When an ultrathin sheet of MoSSe in Pnma (layer count 1) is calculated with r2SCAN+D3(BJ)-ATM, the EA is 4.1 eV.